rev-vdW-DF2 predicts that the C adatom on Rh(110) (lowest-energy site at a coverage of 1.6 C/nm²) (remark: this method missed its lab check on pure metals) has a C adsorption energy relative to gas-phase CH4 − 2 H2 (negative = exothermic) of 1.12 eV.

ωB97X-D3(BJ) gives the reactant complex of the gas-phase abstraction Ni(tmeda)Cl2 + H → Ni(CH3N(CH3)CH2CHN(CH3)CH3)Cl2 + H2 (doublet; tmeda: tetramethylethylenediamine) an entropy minus the summed entropies of the isolated reactants, all at 1 bar and 298 K of -115.7 J/(mol K), a d(Ni–H) of the additional bond between the reactants of 1.41 Å, a Ni-H MBO (additional reactant–reactant bond) of 0.80, a sum of Hirshfeld atomic charges Σq over the fragment from reactant 1 of -0.02 e and a spin density summed over the first reactant's atoms of 1.10.

r2SCAN+rVV10 gives a free-standing (011) film of 8 cation layers cut from polar orthorhombic (Pca21) Hf0.5Zr0.5O2 (polar axis c, Hf and Zr in alternate planes, 1×2 cell, with 1 × (O²⁻ added on the positive face and O²⁻ taken off on the negative face) per 75 Å² cell) (remark: not checked against measurements) a mean M–(μ_2-O) bond distance on the face with positive bound charge of 2.02 Å, a mean QTAIM charge of O with 2 nearest-neighbour cations at the polarisation's positive face of -1.29 e, a mean M–(μ_3-O) bond distance on the face with positive bound charge of 2.14 Å and a mean QTAIM charge of O with 3 nearest-neighbour cations at the polarisation's positive face of -1.31 e.

harmonic transition-state theory on optB88-vdW//rev-vdW-DF2 predicts that the reaction W(N(CH3)2)* → W(CH3NCH2)* + H* on W(110) (remark: the same calculation in rev-vdW-DF2 missed its lab check on barriers) has a log10 of the forward rate coefficient in s⁻¹ at 200 °C of 7.0, a log10 of the forward rate coefficient in s⁻¹ at 300 °C of 8.1, a log10 of the forward rate coefficient in s⁻¹ at 400 °C of 8.9 and a log10(k_rev/s⁻¹) at 300 °C, per site at unit coverages of 2.2.

DFT (r2SCAN) predicts that an In atom (bonded to 5 O; to 6 O without the defect; 3.88 Å from the defect) at an O vacancy holding one H (charge +1; as H on metal; the missing O was bonded to 3 Ga; nearest metals Ga at 1.7 Å, Ga at 2.7 Å, Zn at 3.2 Å, Ga at 3.3 Å and Zn at 3.5 Å) in amorphous In-Ga-Zn oxide (In:Ga:Zn = 1:2:1) (remark: such values missed their lab check, which had only other elements; a learned potential made the glass) has a ¹¹⁵In NMR quadrupolar coupling parameter C_Q of 182 MHz and an asymmetry ηQ of the quadrupole coupling tensor of 0.34.

PBE0-D3(BJ)//ωB97X-D3(BJ) predicts that the pre-reaction complex of the gas-phase insertion RhCl(CO)2 + SiCl2 → Rh(SiCl3)(CO)2 (singlet state) (remark: not checked against measurements) has a relative enthalpy at 298 K (vs. separated reactants) of -142.8 kJ/mol.

PBEsol ΔSCF on r2SCAN+rVV10 geometries predicts that a surface C atom (bonded to 4 C; 1.5 Å below the surface's top heavy atom; one of 8 alike) of bare diamond(100), with symmetric dimers (2×1) has a C 1s BE (vs. E_vac, one-point calibration to experiment) of 291.31 eV.

DFT (r2SCAN) gives interfacial Co in the Cu(111)/SiO2(0001) coincidence interface (crystalline SiO2, α-quartz structure, O-terminated) (most energetically favourable site, 1 impurity atom per 0.66 nm², cell matching 4:1, misorientation 0°, strain on SiO2 2.8%/2.8%) (remark: an idealized interface, with no sites tried inside the SiO2) a nearest O neighbour distance from the Co solute of 1.80 Å, a nearest Cu neighbour distance from the Co solute of 2.40 Å, a Bader charge on the Co solute atom of 0.90 e, a magnetic moment of the Co solute (Hirshfeld) of 2.05 Bohr magnetons and a site volume of the Co solute from Voronoi tessellation of 13.3 Å³.

r2SCAN-D4//ωB97X-D3(BJ) gives the gas-phase dissociative electron attachment e⁻ + VO(OMe)3 → V(OMe)3⁻ + O (remark: not checked against measurements) a minimum energy thermochemically required for the reaction at 0 K of 6.21 eV.

ωB97M-V//ωB97X-D3(BJ) predicts that gaseous Sn(OAc) (name: (acetato)tin) has an E(cation, optimized) − E(cation, neutral geometry) of -0.14 eV and a ΔE_relax of the anion (neutral geometry → rearranged minimum) of -0.38 eV.

HSE06-D3(BJ)//r2SCAN+rVV10 gives the reaction [C6H5N]H* + MoCl5 → [C6H5N]MoCl4* + HCl at a full inhibitor layer of aniline (bound by aniline → C6H6N* + H*; 1.4 per nm²) on dried amorphous SiO2 surface exposing strained Si sites (free OH density 1.4 nm⁻²) (1.45 nm² surface unit cell) (remark: not checked against measurements; one patch of a glass that a learned potential made; the slab has a lower form) an energy of the adsorbed products relative to the separated reactants of -0.54 eV and a ΔEr for non-interacting reactants going to non-interacting products of -0.12 eV.

DFT (PBEsol) gives NaCl-type Zn0.67Mg0.33O with Sr substituting 8.33% of the cations (0 GPa, Zn28Mg16Sr4O48 quasirandom supercell, single configuration) (remark: the same calculation in r2SCAN+rVV10 missed its lab check) an energy difference from the wurtzite phase, E − E_wurtzite of 79.4 meV per formula unit.

RPBE//r2SCAN+rVV10 predicts that the reaction AlI3* → AlI3(g) at the added Al atom (originally bonded to 5 F) on α-AlF3 (01-12) surface with one additional AlF3 unit on it (surface unit cell of 1.92 nm²) (remark: not checked against measurements; a state may be metastable) has an energy change on desorption of the etch product of 0.78 eV.

PBE0-D3(BJ)/SMD//B3LYP-D4 gives Si-H scission by F⁻(aq) (SiGe model cluster: SiH(GeH3)2-H) (1 M etchant, 3 more waters treated explicitly, associative channel) (remark: this method missed its lab check; the change with temperature is unreliable) a log10(k_Eyring/s⁻¹) per bond at 80 °C with 1 mol/L etchant of -5.6.

transition-state theory on r2SCAN+rVV10 predicts that H2 adsorbed on a full inhibitor layer of 3-hexyne (bound by hexyne → C6H9* + ½ H2; 3.2 per nm²) on Ru(0001) (clean surface) (1.57 nm² surface unit cell) (remark: this method missed its lab check on layers' densities and losses) has a log10(ν_des / s⁻¹) for desorption of the intact molecule at 250 °C of 11.7, a log10 of the rate constant for non-dissociative desorption in s⁻¹ at 150 °C of 12.1, a log10 of the rate constant for non-dissociative desorption in s⁻¹ at 250 °C of 12.0, a log10 of the rate constant for non-dissociative desorption in s⁻¹ at 350 °C of 11.9 and a log10 of the rate constant for non-dissociative desorption in s⁻¹ at 450 °C of 11.9.

RPBE ΔSCF on r2SCAN+rVV10 geometries gives a C atom (in C6H15InN; bonded to 3 H and In) of reacted (3-dimethylaminopropyl)dimethylindium (split into C6H15InN (on Cu) and CH3 (on Cu)) on bare Cu(111) slab (1.14 nm⁻² coverage) (remark: not checked against measurements; other products may be lower) a core-level C 1s binding-energy shift (relative to C bonded to 3 H and In in gaseous InMe2(dmp), after adding the adsorbate-free surface's work function) of -0.65 eV.

ωB97M-V/C-PCM//B3LYP-D4 predicts that the aqueous oxidation of the Si-Si bond of SiH-Si under the dimer of a nine-atom cage cut from Si(100) and capped with H (a cluster model of silicon) by HO2⁻ (3 additional explicit water molecules, 1 M etchant, stepwise oxidation) (remark: this method missed its lab check; the change with temperature is unreliable) has a log10(k_Eyring/s⁻¹) per bond at 80 °C with 1 mol/L etchant of 5.4.

ωB97M-V/SMD//B3LYP-D4 predicts that the HF-aided reaction of SiF3-NHSiH3 (SiN cluster model) with liquid water to break the Si-N bond (1 M etchant, 3 more waters treated explicitly, associative channel) (remark: this method missed its lab check; no saddle was found, so a constrained structure stands in for it) has an electronic energy of the silicon–nitrogen bond cleavage transition state (TS3) referenced to the infinitely separated reactants of -48.3 kJ/mol.

r2SCAN+rVV10 gives the reaction O-H* + hexyne → O-(hexyne·H)* (hexyne = 3-hexyne) on amorphous HfO2 with 6.7 OH per nm² (1.19 nm² cell) (remark: one patch of a glass that a learned potential made) a Bader charge on the reacting H atom in the transition state of 0.62 e and a Bader charge on the reacting C atom in the transition state of -0.40 e.

DFT (r2SCAN) predicts that a Ga atom (bonded to 4 O; 3.37 Å from the defect) at an O vacancy holding one H (charge -1; as H on metal; the missing O was bonded to 1 In, 2 Ga and 1 Zn; nearest metals Zn at 1.5 Å, Ga at 1.8 Å, Ga at 2.1 Å, Zn at 2.6 Å and In at 3.6 Å) in amorphous 2:3:1 indium-gallium-zinc oxide (remark: such values missed their lab check; a learned potential made the glass; metals trap two of the electrons, and in HSE06 such forms are almost never as stable as charge +1) has a NQCC C_Q for Ga-71 of -14.4 MHz and an asymmetry ηQ of the quadrupole coupling tensor of 0.82.

B2GP-PLYP-D3(BJ)//ωB97X-D3(BJ) predicts that electron-impact ion-pair formation from gas-phase SiCl2(NiPr2) yielding SiCl2⁻ and rearranged NiPr2⁺ (remark: not checked against measurements) has a minimum energy thermochemically required for the reaction at 0 K of 6.15 eV.

DD-r2SCAN predicts that Cu on Zn's site in zinc-blende ZnS (F-43m) (in its lowest form at each charge) (remark: not checked against measurements) has a principal value of the isotropic elastic dipole tensor, P, for q = -1 and EF = E_VBM (positive = expansive) of -2.2 eV.

transition-state theory on optB88-vdW//r2SCAN+rVV10 predicts that the reaction Mo-[C3H7Si]* + MoCl5 → Mo-MoCl4* + [C3H7Si]Cl at a full inhibitor layer of trichloro(propyl)silane (bound by Si(nPr)Cl3 → SiC3H7* + 3 Cl*; 2.0 per nm²) on Mo(110) (clean surface) (lateral cell area 1.54 nm², under 10 Pa of gas) (remark: not checked against measurements; a higher saddle may lie on the way; from a constrained structure, not a true saddle; other bonds change too; the product can fall back, so it assumes a further step that takes 1 s; with estimated vibrations) has a log10 of the net rate per site in s⁻¹ at 250 °C, ignoring competing reactions of -0.8, a log10 of the net rate per site in s⁻¹ at 400 °C, ignoring competing reactions of 1.1 and a log10 of the net rate per site in s⁻¹ at 550 °C, ignoring competing reactions of 0.8.

r2SCAN+rVV10 gives atomic H adsorbed on AlN(10-10), with one NH2 on each top Al and one H on each top N (coverage 1.08 per nm²) (remark: a self-trapped state could be lower) an adsorbate net charge from Bader analysis of 0.26 e, a vacuum-level change caused by the adsorbate of 0.97 eV and an absolute Hirshfeld spin moment of the adsorbate of 0.10 Bohr magnetons.

r2SCAN with HSE06 band edges predicts that a Si-on-Pb substitution in tetragonal lead titanate (P4mm, no. 99) (remark: a lower state may be missing; the host's gap is unsure) has a trap level Et − Ev (+2/+1) of 2.25 eV, a trap depth Ec − Et (+2/+1) of 0.81 eV, a trap level Et − Ev (+1/0) of 2.74 eV and a trap depth Ec − Et (+1/0) of 0.32 eV.

B2GP-PLYP-D3(BJ)//ωB97X-D3(BJ) predicts that gaseous Ni(O2CH)2 (name: bis(formato)nickel) (remark: not checked against measurements; a ground state's spin is unsure; an electronic state is unsure) has a vertical ionization potential of 11.38 eV.

rev-vdW-DF2 gives CH3CH2CH2/Pt(111) a q_ads (Bader) of 0.08 e, a work function change upon adsorption at one adsorbate per 1.29 nm² of -0.53 eV and a highest harmonic vibrational frequency of the adsorbate of 3018 cm⁻¹.

DFT (PBEsol) gives AlN (wurtzite), Si content 6.25% of cation sites, compensating cation vacancies 2.08% of cation sites ((0001) epitaxial film, +1% biaxial strain, alloy modeled by one Al44Si3N48 SQS) (remark: the same calculation in r2SCAN+rVV10 missed its lab check) an ε∞ perpendicular to c of 4.59 and an εzz^∞ (z ∥ c) of 4.79.

DFT (r2SCAN) gives NaCl-type AlN with In substituting 41.7% of the cations (0 GPa, Al28In20N48 quasirandom supercell, single configuration) (remark: the same calculation in HSE06 missed its lab check) a calculated electronic band gap (counting any defect levels) of 2.47 eV.

HSE06 (partly with r2SCAN force constants) + T-matrix and Boltzmann transport predicts that a K-on-Ga substitution in wurtzite gallium nitride (q = -2, n_def = 1 × 10²⁰ cm⁻³, no scattering by free carriers) (remark: the same calculation in r2SCAN missed its lab check on dopants that give free carriers; the defect's scattering is probably a little low) has a mode-averaged phonon-defect scattering rate at ν = 1 THz of 0.30 ns⁻¹, a mode-averaged phonon-defect scattering rate at ν = 1.5 THz of 1.6 ns⁻¹, a mode-averaged phonon-defect scattering rate at ν = 2 THz of 6.5 ns⁻¹, a mode-averaged phonon-defect scattering rate at ν = 3 THz of 150 ns⁻¹, a mode-averaged phonon-defect scattering rate at ν = 4 THz of 99 ns⁻¹ and a mode-averaged phonon-defect scattering rate at ν = 6 THz of 59 ns⁻¹.

DFT (r2SCAN) gives an O atom (bonded to 4 In; 3.71 Å from the defect) at an O vacancy (charge +2; the missing O was bonded to 2 In and 1 Zn; nearest metals In at 2.2 Å, In at 2.4 Å, Zn at 2.6 Å, Zn at 3.7 Å and Zn at 3.7 Å) in amorphous InGaZnO4 with a low mass density of 5.53 g cm⁻³ (remark: such values missed their lab check; a learned potential made the glass) a ¹⁷O C_Q of 2.65 MHz and an asymmetry ηQ of the quadrupole coupling tensor of 0.53.

harmonic transition-state theory on RPBE//rev-vdW-DF2 gives the reaction Co(EtCp)2* + H* → Co(EtCp)* + EtCpH* on Si-terminated CoSi2(111) (EtCpH: 1-ethylcyclopentadiene) (remark: the path may rise further; only an estimate, as no saddle converged) a log10(kf/s⁻¹) at 200 °C, per site at unit coverages of -11.0, a log10(kf/s⁻¹) at 300 °C, per site at unit coverages of -6.7, a log10(kf/s⁻¹) at 400 °C, per site at unit coverages of -3.7 and a log10(k_rev/s⁻¹) at 300 °C, per site at unit coverages of -9.3.